At the HSEsol level, a sheet of In2Sb6Se6TeS5 (remark: doubtful: it includes the strain energy of another functional's geometry) shows an enthalpy of mixing from the two-dimensional end members InSb3Se3Te3 and InSb3Se3S3 of the same structure type of 18.52 meV/atom.